| compound | case | functional | remark | result |
|---|---|---|---|---|
| free-standing (001) slab of polar orthorhombic (Pca21) Hf$_{0.5}$Zr$_{0.5}$O$_2$ with 2 cation layers | polar along c, Hf and Zr ordered in alternate layers, positive face carrying 1 extra OH⁻ and negative face 1 extra H⁺ per 26 Å² | HSE06 on r²SCAN+rVV10 geometries | not checked against measurements; it may have no barrier to the lower form; rough, as the bare film leaves this phase; only metastable | reaction energy relative to the bare film per pair of charges added to the surfaces, with uptake of H$_2$O (negative if favorable) -0.421 eV |
| diamond cubic Si | cadmium on a lattice site, charge 0, spin 1, about C3v symmetry, nucleus: Si with 4 Si at 2.36 Å, 5.84 Å from the atom with the most spin, mean of 6 alike | r²SCAN on HSE06 geometries | the ground state is unsure | site spin magnetisation (Voronoi-cell integration) 0.016 electrons |
| InSb-I | chlorine-for-antimony substitution | r²SCAN+rVV10 with HSE06 band edges + a hydrogenic model with r²SCAN's band mass | an unsure finite-size correction; spin-orbit coupling matters here, and is left out; this method missed its lab check | (2+/+) defect level above the top of the valence band 0.35 eV; (2+/+) defect level below the bottom of the conduction band 0.01 eV; (+/0) defect level above the top of the valence band 0.36 eV; (+/0) defect level below the bottom of the conduction band 0.00 eV |
| beta-Ga$_2$O$_3$ | gallium vacancies, tetrahedral Ga site, q = -3, free-carrier scattering neglected, defect concentration 1 × 10²⁰ cm⁻³, lattice parameters b < c < a | HSE06 (partly with r²SCAN force constants) + T-matrix and Boltzmann transport | the same calculation in r2SCAN missed its lab check on dopants that give free carriers; the defect's scattering is probably a little low; the change in the bonds probably reaches beyond the atoms calculated; a lower structure may have been missed; this charge state may not be the stable one | κ$_L$ along a at room temperature 9.50 W m-1 K-1; κ$_L$ along b at room temperature 14.0 W m-1 K-1; lattice thermal conductivity κ$_L$ along c* at room temperature 12.2 W m-1 K-1 |